DFT results

AuNi2AgCs4O8 (Cm) was studied in r2SCAN+U, where its density equals 4.83 g cm⁻³ and its energy above the convex hull of competing phases equals 22 meV per atom.